We ran ωB97M-V//ωB97X-D3(BJ) on the gas-phase dissociation SnMe(NH2)2⁺ → Sn(NH2)2 + CH3⁺ (remark: not checked against measurements) and found that its reaction energy for dissociation at 0 K is 4.31 eV. When the gas-phase dissociation ZnMe(OSiMe3)⁺ → Zn(OSiMe3)⁺ (rearranged) + CH3 is calculated with ωB97M-V//ωB97X-D3(BJ) (remark: not checked against measurements), the reaction energy for dissociation at 0 K is 0.56 eV. When the gas-phase dissociation SnH2(NMe2)2⁺ → SnH2(NMe2)⁺ + NMe2 is calculated with ωB97M-V//ωB97X-D3(BJ) (remark: not checked against measurements), the reaction energy for dissociation at 0 K is 1.89 eV. When the dissociation of RuO2Br⁻ into RuOBr and O⁻ in the gas phase is calculated with ωB97M-V//ωB97X-D3(BJ) (remark: not checked against measurements; unsure, as CCSD(T) disagrees; a ground state's spin is unsure), the reaction energy for dissociation at 0 K is 6.67 eV. We ran ωB97M-V//ωB97X-D3(BJ) on GeCl2I⁻ formation by gas-phase elimination of atomic I from GeCl2I2⁻ (remark: not checked against measurements) and found that its reaction energy for dissociation at 0 K is 0.95 eV. We ran ωB97M-V//ωB97X-D3(BJ) on the gas-phase dissociation P(OH)2⁻ (in loosely held pieces) → P(OH) + OH⁻ (remark: not checked against measurements; a ground state's spin is unsure) and found that its reaction energy for dissociation at 0 K is 2.94 eV. When S loss from WO2S⁺ to give WO2⁺ in the gas phase is calculated with ωB97M-V//ωB97X-D3(BJ) (remark: not checked against measurements), the reaction energy for dissociation at 0 K is 3.54 eV. We ran ωB97M-V//ωB97X-D3(BJ) on the gas-phase dissociation Mo(C6H6)(CO)2⁺ → Mo(C6H6)(CO) + CO⁺ (remark: not checked against measurements) and found that its reaction energy for dissociation at 0 K is 9.45 eV.